DFT results

Formula  Symmetry  Functional  Density of states within about 0.2 eV of the Fermi level [states/eV per atom]  Mean Fermi velocity [10⁵ m/s]  Elastic constant C11 [GPa]  Elastic constant C12 [GPa]  Elastic constant C44 [GPa]
cubic Cu2NiZn  No. 225  DFT-HSE06  0.312  10.38  133.2  141.6  101.3